Calculated properties

We ran optB88-vdW//rev-vdW-DF2 on an adlayer of MoCp on Si-terminated Mo3Si(110) (1.35 nm² cell) (remark: not checked against measurements; at best metastable in rev-vdW-DF2; a forced packing, past saturation) and found that its average formation energy per adsorbed species at 5.9 per square nanometre, referred to solid molybdenum and the gases CH<sub>4</sub> and H<sub>2</sub> is 6.85 eV.
When the gas-phase ion-pair formation e⁻ + Mg(NMe2)(OH) → Mg(NMe2)⁺ + OH⁻ + e⁻ is calculated with r²SCAN-D4//ωB97X-D3(BJ) (remark: not checked against measurements; a ground state's spin is unsure), the thermodynamic threshold energy at 0 K is 9.56 eV.